DFT results

r2SCAN gives Si2C6H18S (C2/c) a D_calc of 1.00 g/cm3, an energy relative to competing phases of 18 meV atom⁻¹ and an atomisation energy per atom of 3.98 eV per atom.
HSE06 gives calcium magnesium fluoride (CaMgF4) (C2/c) a calculated smallest direct gap of 9.33 eV.
r2SCAN+U predicts that Ca5Co3Si4O16 (P-1) has a shear modulus G of 52 GPa and an E of 134 GPa.
r2SCAN gives europium germanide (EuGe3) (P63/mmc) a D_calc of 7.06 g/cm3, an energy relative to competing phases of 98 meV atom⁻¹, an atomisation energy per atom of 3.81 eV per atom and a density of states at the Fermi level of 0.44 per eV per atom.
r2SCAN predicts that a (105) slab of iron aluminum silicide (Fe5AlSi4) (P4/mmm) (NSP calculation) has a work function Φ of 4.89 eV.
r2SCAN gives intermetallic MoIr7 (Fm-3m) a net spin moment of 0.00 μB per atom.
r2SCAN+DMFT at 600 K with a fixed double counting, paramagnetic gives MoMn3B4 (Pm) a calculated paramagnetic-phase band gap from dynamical mean-field theory of 0.0 eV, a largest equal-time local moment along one axis in DMFT of 2.42 Bohr magnetons and a DMFT persistent local moment of 1.62 Bohr magnetons.
G₀W₀@HSE06 gives Zn2SeS (R3m) a min. E_g^dir (G0W0, HSE06 start) of 3.29 eV and a minimum direct gap minus fundamental gap (G0W0 on HSE06) of 0.00 eV.